Sr2FeO3Br (P4/nmm)
functional: r2SCAN+U+rVV10
heat of formation: -2.58 eV per atom